DFT results

[RPBE//rev-vdW-DF2] elementary step RhCl(PF₃)₂* → RhCl(PF₃)* + PF₃* on Rh(111) at an Al precoverage of 11.4 nm⁻², slab cell with a surface area of 1.57 nm² (remark: the surface itself rearranges; counts from the reactant's rearranged layer; the top may be too high, as its layer is in a higher form than the reactant's; the search may have missed a lower arrangement of the layer; the clean surface's value is doubtful): ETS(covered) − ETS(clean), both relative to the gas phase = -0.77 eV
[RPBE//rev-vdW-DF2] the reaction Mo(CO)2* → Mo(CO)* + CO* on Mo(110) precovered with 11.6 C per nm², 1.12 nm² cell (remark: the layer has a lower arrangement that the search missed; the surface itself rearranges; counts from the reactant's rearranged layer; the search may have missed a lower arrangement of the layer; may include a further rebuilding of the surface; the clean surface's value is doubtful): ETS(covered) − ETS(clean), both relative to the gas phase = 0.04 eV
[optB88-vdW//rev-vdW-DF2] elementary step CH₃CH(CH₃)OH* → CH₃CH(CH₂)OH* + H* over Ru(0001) in the presence of 1.3 adsorbed PhEt molecules per nm², 1.59 nm² cell, PhEt: ethylbenzene (remark: the same calculation in rev-vdW-DF2 missed its lab check on clean surfaces' barriers; the clean surface's cell may differ in width): ETS(covered) − ETS(clean), both relative to the gas phase = 0.22 eV
[optB88-vdW//rev-vdW-DF2] Ir(CH₂CHCH₂)₃* → Ir(CH₂CHCH₂)₂(CH₂CCH₂)* + H* on Ir(111) already carrying 5.0 × 10¹⁴ CH₃C/cm², slab cell with a surface area of 1.61 nm² (remark: the same calculation in rev-vdW-DF2 missed its lab check on clean surfaces' barriers; the barrier may be too low, as DFT didn't follow the whole path; it binds differently on the clean surface; the clean surface's cell may differ in width): ETS(covered) − ETS(clean), both relative to the gas phase = 0.68 eV